First-principles data

We ran vdW-DF-cx on Lu₂Sc₂O₆H₂Se in R-3m and found that its net spin moment is 0.0 μ_B/atom.
We ran r²SCAN on PtSO4 in P42/m and found that its net spin moment is 0.0 μ_B/atom.